DFT results

- uncovered (111) face of iridium, Cl atom (in ClSi; bonded to Si) of reacted SiCl2 (split into ClSi (on Ir) and Cl (on Ir)), surface coverage 0.98 nm⁻²: r²SCAN ΔSCF on r²SCAN+rVV10 geometries (remark: its lab check passed, but had no case like this; other products may be lower) Cl 2p3/2 binding energy (referenced to the Fermi level, calibrated to one measured line) 199.10 eV
- α-cristobalite SiO2(101) with 4.9 Si-CH3 per nm², Cl atom (bonded to C of the surface) of reacted Cl2 (split into CH3Cl (with CH3 from the slab, with no bond to the surface) and Cl (on Si)), coverage 0.61 per nm²: r²SCAN ΔSCF on r²SCAN+rVV10 geometries (remark: its lab check passed, but had no case like this; other products may be lower) EB(Cl 2p3/2) (adsorbate-free surface E_vac = 0, calibrated to one experimental line) 205.10 eV
- amorphous Al2O3 with 7.2 OH per nm², Cl atom (in Cl2Si; bonded to Si; one of 2 alike) of reacted SiCl2 (turned into Cl2HOSi (with OH from the slab, on Al)), coverage 0.90 per nm²: r²SCAN ΔSCF on r²SCAN+rVV10 geometries (remark: its lab check passed, but had no case like this; one small patch, and a learned potential made the glass; the surface is metastable, as it has a lower form; other products may be lower) EB(Cl 2p3/2) (adsorbate-free surface E_vac = 0, calibrated to one experimental line) 204.23 eV
- clean β-Si3N4(0001) slab, Cl atom (in Cl3Si; bonded to Si, and to Si of the surface) of reacted SiCl4 (split into Cl3Si (on N and Si) and Cl (on Si)), surface coverage 0.67 nm⁻²: r²SCAN ΔSCF on r²SCAN+rVV10 geometries (remark: its lab check passed, but had no case like this; the surface is metastable, as it has a lower form; other products may be lower) EB(Cl 2p3/2) (adsorbate-free surface E_vac = 0, calibrated to one experimental line) 206.66 eV
- Mo(110) surface with a 1/2 ML (2×1) oxygen overlayer in threefold sites, Cl atom (in Cl4Ta; bonded to Ta, and to Mo of the surface) of reacted TaCl5 (split into Cl4Ta (on Mo and O) and Cl (on Mo)), surface coverage 0.89 nm⁻²: RPBE ΔSCF on r²SCAN+rVV10 geometries (remark: its lab check passed, but had no case like this; other products may be lower) Cl 2p3/2 binding energy (referenced to the Fermi level, calibrated to one measured line) 198.97 eV
- uncovered (100) face of copper, Cl atom (in ClMoO2; bonded to Mo) of reacted MoO2Cl2 (split into ClMoO2 (on Cu) and Cl (on Cu)), surface coverage 0.99 nm⁻²: RPBE ΔSCF on r²SCAN+rVV10 geometries (remark: its lab check passed, but had no case like this; other products may be lower) Cl 2p3/2 binding energy (referenced to the Fermi level, calibrated to one measured line) 198.65 eV
- bare Rh(111), Cl atom (bonded to Al, and to Rh of the surface) of intact adsorbed AlMeCl2, coverage 1.01 per nm²: r²SCAN ΔSCF on r²SCAN+rVV10 geometries (remark: its lab check passed, but had no case like this) Cl 2p3/2 binding energy (referenced to the Fermi level, calibrated to one measured line) 198.56 eV
- (NH2 + H)/AlN(10-10) (one Al-NH2 bond per top Al, one N-H bond per top N), Cl atom (in AlClH2N; bonded to Al; accepting 2 H bonds from N) of the adsorbed product of the step N-AlMeCl* + NH3 → N-AlCl(NH2)* + CH4 (earlier: AlMe2Cl monomer binds at N-H and loses Me as CH4), surface coverage 1.08 nm⁻²: HSE06 ΔSCF on r²SCAN+rVV10 geometries (remark: its lab check passed, but had no case like this; the product may have lower forms) EB(Cl 2p3/2) (adsorbate-free surface E_vac = 0, calibrated to one experimental line) 203.34 eV
- Ru(0001)-(2×2) with 0.25 ML of O in hcp sites, Cl atom (in Cl3Ti; bonded to Ti, and to Ru of the surface; one of 2 alike) of reacted TiCl4 (split into Cl3Ti (on O and Ru) and Cl (on Ru)), surface coverage 0.99 nm⁻²: PBEsol ΔSCF on r²SCAN+rVV10 geometries (remark: its lab check passed, but had no case like this; other products may be lower) Cl 2p3/2 binding energy (referenced to the Fermi level, calibrated to one measured line) 198.31 eV
- bare Si(100), with buckled dimers (p(2×2)), Cl atom (bonded to S, and to Si of the surface; one of 2 alike) of intact adsorbed SOCl2, coverage 0.85 per nm²: PBEsol ΔSCF on r²SCAN+rVV10 geometries (remark: its lab check passed, but had no case like this; at best metastable, as a reacted form is lower; a bond of the surface opens; less sure, as electrons probably drifted into a level that the hole pulls down) EB(Cl 2p3/2) (adsorbate-free surface E_vac = 0, calibrated to one experimental line) 204.23 eV
- bare RuAl(110) surface, Cl atom (in ClSi; bonded to Si) of reacted Si2Cl6 (split into Cl3Si2 (on Ru) and 3 × Cl (on Al and Ru)), surface coverage 1.00 nm⁻²: r²SCAN ΔSCF on r²SCAN+rVV10 geometries (remark: its lab check passed, but had no case like this; other products may be lower) Cl 2p3/2 binding energy (referenced to the Fermi level, calibrated to one measured line) 199.41 eV
- bare C54-TiSi2(001), Cl atom (bonded to Ta) of intact adsorbed TaCl5, coverage 0.64 per nm²: RPBE ΔSCF on r²SCAN+rVV10 geometries (remark: its lab check passed, but had no case like this; the thin slab distorts; the surface is metastable, as it has a lower form; at best metastable, as a reacted form is lower; a charge-transfer final state, so the main line may lie higher) Cl 2p3/2 binding energy (referenced to the Fermi level, calibrated to one measured line) 197.47 eV
- amorphous InGaZnO4 with 6.9 OH per nm², Cl atom (bonded to Mo, and to Ga of the surface; accepting an H bond from O) of intact adsorbed MoO2Cl2, coverage 0.86 per nm²: HSE06 ΔSCF on r²SCAN+rVV10 geometries (remark: its lab check passed, but had no case like this; one small patch, and a learned potential made the glass; the surface is metastable, as it has a lower form; partly dissociated, with a bond stretched by over 18%; at best metastable, as a reacted form is lower; a bond of the surface opens) EB(Cl 2p3/2) (adsorbate-free surface E_vac = 0, calibrated to one experimental line) 203.69 eV
- bare NiAl(110) surface, Cl atom (bonded to P; one of 3 alike) of intact adsorbed PCl3, surface coverage 1.08 nm⁻²: PBEsol ΔSCF on r²SCAN+rVV10 geometries (remark: its lab check passed, but had no case like this; at best metastable, as a reacted form is lower) Cl 2p3/2 binding energy (referenced to the Fermi level, calibrated to one measured line) 199.09 eV
- bare Co(0001), Cl atom (bonded to 3 Co of the surface; one of 2 alike) of reacted Si(nPr)Cl3 (split into C3H7ClSi (on Co) and 2 × Cl (on Co)), coverage 1.19 per nm²: PBEsol ΔSCF on r²SCAN+rVV10 geometries (remark: its lab check passed, but had no case like this; other products may be lower) Cl 2p3/2 binding energy (referenced to the Fermi level, calibrated to one measured line) 198.78 eV
- bare GaN(10-10) surface, Cl atom (in Cl2MoO2; bonded to Mo) of reacted MoO2Cl2 (split into ClMoO2 (on Ga and N) and Cl (on Ga)), surface coverage 1.01 nm⁻²: PBEsol ΔSCF on r²SCAN+rVV10 geometries (remark: its lab check passed, but had no case like this; other products may be lower; less sure, as electrons probably drifted into a level that the hole pulls down) EB(Cl 2p3/2) (adsorbate-free surface E_vac = 0, calibrated to one experimental line) 204.12 eV
- bare MgO(100) surface, Cl atom (bonded to Si, and to Mg of the surface; one of 4 alike) of intact adsorbed SiCl4, surface coverage 0.71 nm⁻²: PBEsol ΔSCF on r²SCAN+rVV10 geometries (remark: its lab check passed, but had no case like this; a bond of the surface opens) EB(Cl 2p3/2) (adsorbate-free surface E_vac = 0, calibrated to one experimental line) 203.89 eV
- bare NiSi(010), in the setting Pnma, whose b is the shortest axis, Cl atom (bonded to Si of the surface) of reacted SiH3Cl (split into SiH3 (on Ni and Si) and Cl (on Si)), coverage 0.89 per nm²: RPBE ΔSCF on r²SCAN+rVV10 geometries (remark: its lab check passed, but had no case like this; the thin slab distorts; the surface is metastable, as it has a lower form; other products may be lower) Cl 2p3/2 binding energy (referenced to the Fermi level, calibrated to one measured line) 198.75 eV
- amorphous HfO2 with 6.7 OH per nm², Cl atom (in ClMoO2; bonded to Mo; accepting an H bond from O) of the adsorbed product of the step O-H* + MoO2Cl2 → O-MoO2Cl* + HCl, coverage 0.84 per nm²: r²SCAN ΔSCF on r²SCAN+rVV10 geometries (remark: its lab check passed, but had no case like this; one small patch, and a learned potential made the glass; the product may have lower forms) EB(Cl 2p3/2) (adsorbate-free surface E_vac = 0, calibrated to one experimental line) 203.20 eV
- bixbyite In2O3 exposing an adsorbate-free (111) plane, Cl atom (bonded to 3 In of the surface) of the adsorbed product of the step MoO2Cl2 → MoO2Cl* + Cl*, surface coverage 0.56 nm⁻²: r²SCAN ΔSCF on r²SCAN+rVV10 geometries (remark: its lab check passed, but had no case like this; the product may have lower forms) EB(Cl 2p3/2) (adsorbate-free surface E_vac = 0, calibrated to one experimental line) 204.54 eV
- adsorbate-free (111) surface of CoSi2 with Si/Co/Si as its top three atomic layers, Cl atom (in Cl3Mo; bonded to Mo, and to Si of the surface; one of 3 alike) of reacted MoCl5 (split into Cl3Mo (on Co and Si), Cl (on Co and Si) and Cl (on Si)), surface coverage 0.91 nm⁻²: r²SCAN ΔSCF on r²SCAN+rVV10 geometries (remark: its lab check passed, but had no case like this; other products may be lower) Cl 2p3/2 binding energy (referenced to the Fermi level, calibrated to one measured line) 198.54 eV
- clean (-111)-oriented monoclinic ZrO2 surface, Cl atom (bonded to 2 Zr of the surface) of the adsorbed product of the step HfCl4 → HfCl3* + Cl*, surface coverage 0.75 nm⁻²: PBEsol ΔSCF on r²SCAN+rVV10 geometries (remark: its lab check passed, but had no case like this; the product may have lower forms) EB(Cl 2p3/2) (adsorbate-free surface E_vac = 0, calibrated to one experimental line) 203.24 eV